DFT results

At the DFT-PBEsol level, Na3LiBe2F8 (C2/c) shows a theoretical direct gap Eg^dir of 7.09 eV. At the DFT-HSE06 level, CsAu2F7 (Aea2) shows a theoretical direct gap Eg^dir of 4.14 eV. At the DFT-HSE06 level, Sr2CoH6I (R3m) shows a theoretical direct gap Eg^dir of 4.44 eV. According to DFT-HSE06, Na4CdO3 (Imm2) has a theoretical direct gap Eg^dir of 2.64 eV. At the HSE06+D3 level, vacancy-ordered double perovskite Cs2PdBr6 (Fm-3m) shows a theoretical direct gap Eg^dir of 1.59 eV and a D_calc of 4.89 g/cc. According to DFT-HSE06, niobium oxide diiodide (C2) has a theoretical direct gap Eg^dir of 1.76 eV. At the DFT-HSE06 level, Li2PO2N (Cmc21) shows a theoretical direct gap Eg^dir of 7.70 eV. According to DFT-HSE06, Rb2LiRhH6 (P-3m1) has a theoretical direct gap Eg^dir of 4.74 eV.